Simulation summary

Q: What does r²SCAN+U+rVV10 shifted to the HSE06 gap give for Br6 Na2 Ti1 Tl1 (space group P1, no. 1)?
A: The n(0) is 1.92, the high-frequency dielectric constant is 3.68, the n(589 nm) is 2.00, the Δn(λ → ∞) is 0.023, the optical birefringence at 589 nm is 0.034 and the energy at which direct absorption first reaches 1 per micrometre is 2.65 eV.

Task: estimate the r²SCAN shifted to the HSE06 gap result for Ca1 K2 O4 Th1 (space group P2/m, no. 10).
Answer: energy at which direct absorption first reaches 1 per micrometre 5.37 eV, calculated energy difference ΔE (absorption onset minus band gap) 0.40 eV, energy at which direct absorption first reaches 10 per micrometre 6.22 eV, α_direct at λ = 589 nm 0.00 per μm and ideal PCE at 0.5 μm absorber thickness (direct transitions only) 0.0 %

Q: What does r2SCAN give for Y12Co5Al (space group Immm) (remark: metallic, and in good metals electrons carry most of the heat)?
A: The Pugh ratio (K/G) is 1.77, the longitudinal wave velocity is 4.33 km s⁻¹, the transverse elastic wave velocity vt is 2.46 km s⁻¹, the average sound velocity is 2.73 km s⁻¹, the T_Debye is 280 K and the lower limit of lattice thermal conductivity is 0.61 W m⁻¹ K⁻¹.

Q: What does r²SCAN+rVV10 give for Bi1 La4 P1 Te2 (space group P2/m, no. 10)?
A: The DOS(EF) is 0.47 per eV per atom.

Task: estimate the HSE06 result for H2 I4 Pd1 (space group P-1, no. 2).
Answer: calculated band-gap energy 1.70 eV

Q: What does r²SCAN+rVV10 give for C12H13N5O5 (space group P21, no. 4)?
A: The distance between the nearest hydrogen and oxygen atoms is 0.97 Å, the distance between the nearest hydrogen and nitrogen atoms is 1.01 Å, the distance between the nearest carbon and hydrogen atoms is 1.08 Å, the distance between the nearest carbon and oxygen atoms is 1.27 Å, the distance between the nearest carbon and nitrogen atoms is 1.31 Å and the shortest C–C distance is 1.39 Å.

Task: estimate the r²SCAN+U result for Ca2 Mn1 O6 Ti1 (space group I4/m, no. 87).
Answer: volume 10.7 Å³/atom

Q: What does r2SCAN give for Cu1 La2 (space group I4/mmm, no. 139)?
A: The plasma energy is 4.02 eV, the r.m.s. Fermi speed is 4.26 ×10⁵ m/s, the ρλ is 14.3 ×10⁻¹⁶ Ω m², the lowest free-carrier plasma energy is 3.21 eV, the maximum plasma frequency is 4.37 eV and the electrical resistivity times electron mean free path (ρ·λ) for transport along the best axis is 11.7 ×10⁻¹⁶ Ω m².

Q: What does r2SCAN give for Co3 Ga4 Ir1 (space group I4/mmm, no. 139)?
A: The volume-normalised absorption cross-section of a small spherical particle in water over 400–700 nm is 17 μm²/μm³ and the volume-normalised absorption cross-section of a small spherical particle in water over 700–1350 nm is 6.1 μm²/μm³.

Task: estimate the r²SCAN shifted to the HSE06 gap result for Cl3 Nd7 O17 Se4 (space group P-1, no. 2) (remark: 4f levels left out).
Answer: energy at which direct absorption first reaches 1 per micrometre 5.53 eV, calculated energy difference ΔE (absorption onset minus band gap) 0.13 eV, energy at which direct absorption first reaches 10 per micrometre 6.02 eV, α_direct at λ = 589 nm 0.00 per μm and ideal PCE at 0.5 μm absorber thickness (direct transitions only) 0.0 %

Task: estimate the r²SCAN+rVV10 result for C8H10BaN4O8 (space group P-1, no. 2).
Answer: volume 9.5 Å³/atom

Task: estimate the r2SCAN result for Fe5 Mn1 (space group Amm2, no. 38).
Answer: average QTAIM atomic volume of Mn 12.3 Å3 and average QTAIM atomic volume of Fe 12.7 Å3

Task: estimate the r2SCAN result for Al9 Ca1 Y2 (space group R-3m, no. 166).
Answer: electric field gradient (EFG) Vzz at calcium nuclei 0.25 ×10²¹ V/m², calcium electric field gradient (EFG) asymmetry parameter 0.00, magnitude of the Ca quadrupole coupling constant 0.248 MHz, highest pure quadrupole resonance frequency of calcium 0.053 MHz, electric field gradient (EFG) Vzz at yttrium nuclei 2.47 ×10²¹ V/m² and yttrium electric field gradient (EFG) asymmetry parameter 0.00

Q: What does r2SCAN give for Ca2 Pd3 Zn1 (space group R-3m, no. 166)?
A: The width of the energy range where the principal components of Re ε differ in sign is 0.00 eV and the mean imaginary dielectric constant ε₂ due to interband transitions at wavelengths of 800 to 2500 nm is 36.

Q: What does r2SCAN give for TmOs2 (space group P63/mmc)?
A: The DOS(EF) is 0.99 per eV per atom.

Task: estimate the r2SCAN result for Ga5 Rh1 Sc6 (space group Cmmm, no. 65).
Answer: distance between the nearest scandium and rhodium atoms 2.83 Å and distance between the nearest scandium and gallium atoms 2.84 Å